Within HISS, interstitial C in β-Si3N4 (space group P63/m) (net spin 0 μB at charge +4 and 1 μB at charge +3) (remark: an unsure charge correction; this method missed its lab check) is found to have a (+3/+4) transition level above the valence band of 0.51 eV and a (+3/+4) transition level below the conduction band of 6.12 eV. A P interstitial (P<sub>i</sub>) in zinc-blende cadmium sulfide (space group F-43m, cubic) was studied in DD-RSH-CAM (remark: a lower state may be missing; the guest may have taken a host atom's site; this method missed its lab check), where its acceptor ionization energy (−1/0) equals 2.32 eV and its (−1/0) acceptor level below the conduction band equals 0.36 eV. Within hybrid DFT (HSE06), W on Ti's site in anatase TiO2 (space group I41/amd) (remark: spin-orbit coupling matters here, and is left out; less sure for a partly filled d or f shell; the host's gap is unsure) is found to have a (+1/+2) double donor level above the valence band of 3.64 eV and a (+1/+2) double donor level below the conduction band of 0.04 eV. A Ta-on-Sr substitution (Ta<sub>Sr</sub>) in cubic perovskite strontium titanate was studied in r²SCAN with HSE06 band edges + a hydrogenic model with r²SCAN's band mass (remark: spin-orbit coupling matters here, and is left out; less sure for a partly filled d or f shell; the host's gap is unsure), where its (+2/+3) triple donor level above the valence band equals 3.32 eV, its (+2/+3) triple donor level below the conduction band equals 0.01 eV, its (+1/+2) double donor level above the valence band equals 3.33 eV, its (+1/+2) double donor level below the conduction band equals 0.00 eV, its (0/+1) donor level above the valence band equals 3.33 eV and its donor ionization energy (0/+1) equals 0.00 eV. free-standing 1T-SnS<sub>2</sub> monolayer with As at the S site was studied in r²SCAN+rVV10 + SOC (remark: one charge is never the lowest in HSE06 (negative U); such values missed their lab check), where its (0/+1) donor level above the valence band equals 0.86 eV, its donor ionization energy (0/+1) equals 1.09 eV, its CTL (+1/0) w.r.t. vacuum equals -6.25 eV, its acceptor ionization energy (−1/0) equals 1.00 eV, its (−1/0) acceptor level below the conduction band equals 0.96 eV and its CTL (0/-1) w.r.t. vacuum equals -6.11 eV. the N_S defect in freestanding single-layer 2H-WS<sub>2</sub> at +2% biaxial strain was studied in dielectric-dependent range-separated hybrid r²SCAN (remark: such values missed their lab check), where its (0/+1) donor level above the valence band equals 0.22 eV, its donor ionization energy (0/+1) equals 2.20 eV, its CTL (+1/0) w.r.t. vacuum equals -6.10 eV, its acceptor ionization energy (−1/0) equals 1.23 eV, its (−1/0) acceptor level below the conduction band equals 1.19 eV and its CTL (0/-1) w.r.t. vacuum equals -5.09 eV. antimony adatom on free-standing monolayer hexagonal BN was studied in dielectric-dependent range-separated hybrid r²SCAN (remark: such values missed their lab check), where its (0/+1) donor level above the valence band equals 1.71 eV, its CTL (+1/0) w.r.t. vacuum equals -6.13 eV, its acceptor ionization energy (−1/0) equals 6.28 eV and its CTL (0/-1) w.r.t. vacuum equals -1.56 eV. Within DFT (r2SCAN), the Sn–Mg complex (Sn<sub>Si</sub>–Mg<sub>Si</sub>) in α-quartz silica (overall spin moment 1 μB when the defect charge is -1, 0 μB when it is -2, metastable arrangement when it is -2) (remark: this method missed its lab check) is found to have a (−2/−1) double acceptor level above the valence band of 2.60 eV and a (−2/−1) double acceptor level below the conduction band of 4.00 eV. The H–F complex (H<sub>i</sub>–F<sub>O</sub>) in monoclinic hafnium oxide (3-fold Hf-coordinated O site, mean distance 2.08 Å, total magnetic moment 1 μB for q = +1 and 0 μB for q = 0, metastable configuration for q = 0) was studied in DD-r²SCAN (remark: one charge is never the lowest (negative U)), where its (0/+1) donor level above the valence band equals 5.99 eV and its donor ionization energy (0/+1) equals 0.59 eV. A Mo-on-B substitution (Mo<sub>B</sub>) in Al<sub>7</sub>BN<sub>8</sub> (space group Cm, monoclinic) (atomically ordered alloy) was studied in hybrid DFT (HSE06) (remark: less sure for a partly filled d or f shell; the host's gap may be too narrow), where its (+2/+3) triple donor level above the valence band equals 0.79 eV, its (+2/+3) triple donor level below the conduction band equals 4.26 eV, its (+1/+2) double donor level above the valence band equals 1.35 eV, its (+1/+2) double donor level below the conduction band equals 3.71 eV, its (0/+1) donor level above the valence band equals 3.25 eV and its donor ionization energy (0/+1) equals 1.80 eV. Within DD-RSH-CAM, Hf on Ge's site in cristobalite-like GeSe2 (space group I-42d) (remark: spin-orbit coupling matters here, and is left out; less sure for a partly filled d or f shell) is found to have a (−2/0) transition level above the valence band of 2.07 eV and a (−2/0) transition level below the conduction band of 0.80 eV. Within DD-RSH-CAM, an Y-on-Hf substitution (Y<sub>Hf</sub>) in HfZrO<sub>4</sub> (HZO) (space group Cmmm, orthorhombic) (remark: a lower state may be missing; this method missed its lab check) is found to have an acceptor ionization energy (−1/0) of 1.34 eV and a (−1/0) acceptor level below the conduction band of 5.11 eV. A Zn interstitial (Zn<sub>i</sub>) in rutile magnesium fluoride (space group P4<sub>2</sub>/mnm, tetragonal) was studied in DD-RSH-CAM (remark: a lower state may be missing; the guest may have taken a host atom's site; the host's gap may be too wide; this method missed its lab check), where its (+1/+2) double donor level above the valence band equals 10.30 eV and its (+1/+2) double donor level below the conduction band equals 3.90 eV. Within hybrid DFT (HSE06), Sb on Si's site in Si2N2O (space group Cmc21) (in its lowest form at each charge) (remark: not checked against measurements) is found to have an acceptor ionization energy (−1/0) of 3.27 eV, a pressure coefficient of the (0/-1) charge transition level with respect to the valence band edge of 25 meV/GPa and a d[E<sub>C</sub> − ε(0/-1)]/dP of 33 meV/GPa. Within DFT (r2SCAN), the N–H complex (N<sub>i</sub>–H<sub>i</sub>) in wurtzite gallium nitride (most stable configuration of each charge state) (remark: not checked against measurements) is found to have a (0/+1) donor level above the valence band of 1.20 eV, a pressure coefficient of the (+1/0) charge transition level with respect to the valence band edge of -4 meV/GPa and a d[E<sub>C</sub> − ε(+1/0)]/dP of 40 meV/GPa. A Li-on-C substitution (Li<sub>C</sub>) in beta-silicon carbide was studied in G₀W₀@r²SCAN + r²SCAN relaxation energies (remark: an unsure finite-size correction; not converged with the cell's size; not checked against measurements), where its (+2/+3) triple donor level above the valence band equals 1.39 eV.